DFT results

Task: estimate the PBEsol result for ordered In0.5Al0.5As0.75Sb0.25 (space group R3m) ([1-100] axis strained uniaxially by +3%).
Answer: min. optical phonon freq. at Γ (imag. as negative) 28.83 1/cm

Q: What does HSE06 give for TiAg (space group Pmma) (+2.4% biaxial strain in the (010) plane)?
A: The min. optical phonon freq. at Γ (imag. as negative) is 72.52 1/cm.

Q: What does MACE-MPA-0 (machine-learned potential) give for Mg3Pb3Se5Te (space group P3m1) (cell parameters taken from Cd3Mg3Se5Te)?
A: The min. optical phonon freq. at Γ (imag. as negative) is -33.49 1/cm.

Task: estimate the HSE06 result for Ir3CoSb4Te4 (space group R3) (ε_biax = +2.4% in the (0001) plane, all other strains zero).
Answer: min. optical phonon freq. at Γ (imag. as negative) 90.44 1/cm

Task: estimate the PBEsol result for magnesium selenide (space group P42/mnm).
Answer: min. optical phonon freq. at Γ (imag. as negative) 23.91 1/cm, isotropic average of the lattice thermal conductivity tensor at 300 K 6.538 W/(m·K), κL perpendicular to c at 300 K 5.951 W/(m·K), κL,c(300 K) 7.710 W/(m·K) and lattice thermal conductivity (κxx + κyy + κzz)/3 at 300 K with one isotope per element 6.751 W/(m·K)

Task: estimate the PBEsol result for YGaAl2N4 (space group P-42m).
Answer: min. optical phonon freq. at Γ (imag. as negative) 169.4 1/cm, ε∞ (isotropic average) 6.041, isotropic average of the lattice thermal conductivity tensor at 300 K 35.60 W/(m·K), κL perpendicular to c at 300 K 37.93 W/(m·K), κL,c(300 K) 30.96 W/(m·K) and lattice thermal conductivity (κxx + κyy + κzz)/3 at 300 K with one isotope per element 35.97 W/(m·K)

Task: estimate the HSE06 result for AuO (space group P42/mmc).
Answer: min. optical phonon freq. at Γ (imag. as negative) 108.1 1/cm

Task: estimate the r2SCAN result for reidite (ZrSiO4) (space group I41/a) (+2.4% biaxial strain in the (001) plane).
Answer: min. optical phonon freq. at Γ (imag. as negative) 194.8 1/cm

Task: estimate the r2SCAN result for AgCa2LiBr6 (space group R3) ([1-100] axis strained uniaxially by +3%).
Answer: min. optical phonon freq. at Γ (imag. as negative) 41.94 1/cm

Q: What does PET-MAD-S 1.6 (machine-learned potential) give for RuAu3 (space group Cmmm) (on the lattice of RuRh3)?
A: The min. optical phonon freq. at Γ (imag. as negative) is 109.1 1/cm.

Task: estimate the rVV10 result for ZrPt2S2Te4 (space group P3m1) (+1.5% biaxial strain in the (0001) plane).
Answer: min. optical phonon freq. at Γ (imag. as negative) 24.84 1/cm

Q: What does r2SCAN give for molybdic anhydride (space group P63) (-1.2% equibiaxial strain in (10-10))?
A: The min. optical phonon freq. at Γ (imag. as negative) is 158.6 1/cm, the ε∞ (isotropic average) is 5.784 and the n_avg (long-wavelength limit, mean over directions) is 2.405.
When unstrained MoO3 (Pnma) is measured, the electronic permittivity is 5.31 and the refractive index is 2.3.

Q: What does PBEsol give for Ga3Al3P5As (space group P3m1)?
A: The min. optical phonon freq. at Γ (imag. as negative) is 44.04 1/cm, the isotropic average of the lattice thermal conductivity tensor at 300 K is 37.88 W/(m·K), the κL perpendicular to c at 300 K is 44.41 W/(m·K) and the lattice thermal conductivity (κxx + κyy + κzz)/3 at 300 K with one isotope per element is 38.58 W/(m·K).

Q: What does SevenNet-0 (machine-learned potential) give for CaBeF4 (space group I41/a)?
A: The min. optical phonon freq. at Γ (imag. as negative) is 133.0 1/cm.

Q: What does r2SCAN give for ordered Cd0.25Zn0.75Se (space group P3m1)?
A: The min. optical phonon freq. at Γ (imag. as negative) is 34.04 1/cm, the isotropic average of the lattice thermal conductivity tensor at 300 K is 6.749 W/(m·K), the κL perpendicular to c at 300 K is 7.582 W/(m·K), the κL,c(300 K) is 5.084 W/(m·K) and the lattice thermal conductivity (κxx + κyy + κzz)/3 at 300 K with one isotope per element is 6.980 W/(m·K).

Q: What does PET-OMAD-S (machine-learned potential) give for AlIn2SbAs2 (space group Cm)?
A: The min. optical phonon freq. at Γ (imag. as negative) is 46.95 1/cm.

Q: What does PET-MAD-S 1.6 (machine-learned potential) give for FrCsAgAlCl6 (space group F-43m)?
A: The min. optical phonon freq. at Γ (imag. as negative) is 50.93 1/cm.

Q: What does LDA give for GaBrI2 (space group P-1)?
A: The min. optical phonon freq. at Γ (imag. as negative) is 25.57 1/cm.

Task: estimate the PET-OMat-S (machine-learned potential) result for K2TeS2 (space group Cmc21).
Answer: min. optical phonon freq. at Γ (imag. as negative) 46.36 1/cm

Q: What does PET-OMat-S (machine-learned potential) give for ZrTi2InC (space group P4/mmm)?
A: The min. optical phonon freq. at Γ (imag. as negative) is 123.2 1/cm.

Q: What does optB88-vdW give for stannous telluride (space group R-3m)?
A: The min. optical phonon freq. at Γ (imag. as negative) is 38.27 1/cm.

Q: What does HSE12s give for ZnPtHfMg (space group F-43m) (ε_biax = +1.5% in the (001) plane, all other strains zero)?
A: The min. optical phonon freq. at Γ (imag. as negative) is 81.95 1/cm.

Task: estimate the optB88-vdW result for ordered CuIn0.5Ga0.5Se2 (space group I-42m).
Answer: min. optical phonon freq. at Γ (imag. as negative) 57.41 1/cm

Q: What does HSE06 give for GaScRb2Br6 (space group R-3)?
A: The min. optical phonon freq. at Γ (imag. as negative) is 11.84 1/cm.